Formula & Symmetry & System & Method & Remark & Result \\
\hline
trigonal SnHf4S7Se3 & #156 & - & LDA & - & calculated max. energy gap near E_F 0.385 eV; calculated electronic gap between occupied and empty levels 0.385 eV \\
tetragonal K2RbOCl & #127 & - & optB88-vdW & - & C44 10.58 GPa; Poisson's ratio (Hill) 0.272; longitudinal sound velocity v_l (polycrystalline) 3.886 km s⁻¹; polycrystalline transverse sound velocity 2.175 km s⁻¹; Debye temperature from elastic constants 238.6 K \\
rhombohedral KIrS2 (potassium iridium sulfide) & #160 & - & r2SCAN-L & - & electron band mass 0.46 m₀ \\
Ta4FeCo & I422 & - & EAM (force field) & - & volume per atom 15.7 A^3/atom \\
KGeF3 & - & (100)-oriented film, ca. 14 Å thick, in the ordered crystal's own setting, outermost K sites occupied by Na & HISS & - & EA 2.17 eV \\
cubic Ba2ScBiO6 (barium scandium bismuth oxide) & #225 & Sb_{Bi} defect, 1 out of 4 & r²SCAN & - & substitution energy -2.68 eV \\
L12 TiCo3 & Pm-3m & W substituting for Ti, 1 in 8 & PBEsol & - & unit-cell parameter a 3.529 Å; average distance from the dopant site to its 12 nearest neighbors 2.491 Å; volume change per atom 0.085 % \\
tetragonal intermetallic ZrPd2Al5(100) & #139 & film thickness 6.1 Å & r2SCAN+D3(BJ)-ATM & doubtful & near-Fermi-level density of states (DOS, window half-width ≈ 0.2 eV) 0.457 states/eV per atom \\